With PBE, we obtain for Mn$_{16}$V$_{12}$Sr in I$\bar{4}$2m a lattice parameter a of 9.107 Å and a c of 9.090 Å.

Calculations on PbGe in R$\bar{3}$m with PBE yield a density of states within about 0.2 eV of the Fermi energy of 0.491 states/eV per atom.

With PW91, we obtain for YAl$_{2}$ (yttrium dialuminide) in Fd$\bar{3}$m (under biaxial strain of -1% in the (001) plane) a mean atomic volume of 20.0 Å3/atom.

Calculations on elpasolite CLLC with RPBE yield an incompressibility of 19 GPa.

With PET-OMAD-S (machine-learned potential), we obtain for SnZnPb$_{3}$S$_{5}$ in I4mm a lowest zone-center optical phonon frequency (negative if imaginary) of -140.9 cm-1.

Calculations on Co$_{3}$FeS$_{8}$ in R$\bar{3}$ (under biaxial strain of +1% in the (0001) plane) with PBE yield an out-of-plane strain ε$_{⊥}$ for the (0001) orientation of -0.674 %.

Calculations on fcc nickel with PBEsol yield a density of states within about 0.2 eV of the Fermi energy of 1.609 states/eV per atom, a mean magnitude of the group velocity on the Fermi surface of 2.960 10⁵ m/s, a spin polarisation near the Fermi level of -79.13 %, a G$_{VRH}$ of 109.9 GPa, an E$_{VRH}$ of 284.0 GPa and an elastic stiffness coefficient c$_{11}$ of 317.5 GPa. In the lab, it shows a shear modulus of 76 GPa (electroformed), a Young's modulus of 210 GPa (fcc) and a C11 of 250.8 GPa (single crystal, 298 K).

With MACE-MPA-0 (machine-learned potential), we obtain for Ni5Au7AgSb3 in Amm2 a formation enthalpy of 0.08 eV atom⁻¹.

Calculations on Zn$_{2}$CdSeTe$_{2}$ in Cm (biaxially strained by +2.4% in the (010) plane, cell otherwise fixed) with r2SCAN yield an average electron effective mass of 0.10 m₀.

Calculations on a sheet of BiSbSeTe2 (+3% uniaxial strain along a shortest lattice vector, other dimensions held) with r2SCAN yield an electron affinity (EA) of 4.60 eV.

With MACE-MPA-0+D3(BJ) (machine-learned potential), we obtain for Cd$_{7}$HgS$_{6}$Te$_{2}$ in P3m1 (under biaxial strain of +1% in the (0001) plane) a mean atomic volume of 28.0 Å3/atom.

With rev-vdW-DF2, we obtain for Sc$_{2}$Ge$_{2}$Se$_{5}$ in P$\bar{3}$m1 a hole conductivity effective mass (directional harmonic mean) of 0.685 m₀.